First-principles data

r2SCAN+rVV10 with HSE06 band edges run on Na4HgP2 [R-3m], Hg vacancy, in the growth that favours it most finished: defect formation energy at mid-gap = 1.47 eV
r2SCAN with HSE06 band edges run on Cu2BeSiS4 [I-42m, #121], Mg substitutional on Cu (Mg(Cu)), in the growth limit that most favours this defect finished: defect formation energy ΔH_D,q (q = +1, E_F = E_V) = 0.19 eV, defect formation energy ΔH_D,q (q = -1, E_F = E_V) = 4.71 eV
r2SCAN run on WFeP8 [P-31c], (0001) surface, ending in half a plane of Fe over P finished: direction-averaged surface stress (tensile positive) = 1.1 N/m
r2SCAN with HSE06 band edges run on Cu2In2SeS3 [C2], In vacancy (remark: further charges may be stable) finished: trap level E_t − E_v (-/0) = 0.23 eV, trap depth E_c − E_t (-/0) = 0.86 eV, trap level E_t − E_v (3-/-) = 0.80 eV, trap depth E_c − E_t (3-/-) = 0.29 eV
r2SCAN with HSE06 band edges run on Ca6SnO8 [Fm-3m, #225], Sb substitutional on Sn (Sb(Sn)) finished: unpaired-electron count n_unp at a net charge of +1 = 0.00, unpaired-electron count n_unp at a net charge of 0 = 1, unpaired-electron count n_unp at a net charge of -1 = 0.00
r2SCAN with HSE06 band edges run on Ge(SeO3)2 [P2_1/c, #14], O vacancy (V(O)), reduced coordinates (0.28, 0.16, 0.98), position 4e finished: trap level E_t − E_v (+/2+) = 1.73 eV, trap depth E_c − E_t (+/2+) = 4.09 eV, trap level E_t − E_v (0/+) = 2.51 eV, trap depth E_c − E_t (0/+) = 3.31 eV, trap level E_t − E_v (-/0) = 4.61 eV, trap depth E_c − E_t (-/0) = 1.22 eV
r2SCAN with HSE06 band edges run on Bi10O12(SeO4)3 [C2], Bi vacancy, site 4c at 0.24 0.5 0.82 finished: trap level E_t − E_v (3-/+) = 1.59 eV, trap depth E_c − E_t (3-/+) = 2.32 eV
r2SCAN run on LaNi(001) surface [Cmcm, #63], outermost layer LaNi, subsurface LaNi finished: La surface-atom displacement along the outward normal, referenced to the slab center = -0.03 Å, Ni surface-atom displacement along the outward normal, referenced to the slab center = -0.32 Å
r2SCAN with HSE06 band edges run on BiTeO4 [C2], Bi vacancy, site 4c at 0.23 0.51 0.1 (remark: further charges may be stable) finished: unpaired-electron count n_unp at a net charge of +1 = 0.00, unpaired-electron count n_unp at a net charge of 0 = 1, unpaired-electron count n_unp at a net charge of -1 = 0.00
HSE06 run on CdTe [F-43m, #216], Br(i) migration, zinc-blende, q=+1 finished: 3D migration barrier = 0.54 eV
HSE06 run on Ba2BiAlS5(100) surface [Pnma, #62], outermost layer S, subsurface Bi, from the bulk band edges finished: conduction band minimum below the vacuum level = 3.20 eV
HSE06 run on Mg3Ta6O11(01-11) surface [P-3m1, #164], outermost layer Mg, subsurface Ta, from the bulk band edges finished: conduction band minimum below the vacuum level = 1.29 eV
r2SCAN+rVV10 with HSE06 band edges run on MgSnSb2 [I-42d], Sb vacancy finished: unpaired-electron count n_unp at a net charge of +1 = 0.00, unpaired-electron count n_unp at a net charge of 0 = 1, unpaired-electron count n_unp at a net charge of -1 = 0.00
r2SCAN run on MoSi2-type Ti2Zn [I4/mmm], (101) surface, ending in Ti over Zn finished: work function = 3.43 eV
r2SCAN run on LaIr3B2(10-10) surface [P6/mmm, #191], outermost layer half a layer of LaIr, subsurface B finished: work function = 3.28 eV
r2SCAN run on Sc3IrGa5(10-10) surface [P-62m, #189], outermost layer Sc, subsurface Ga finished: Sc surface-atom displacement along the outward normal, referenced to the slab center = -0.15 Å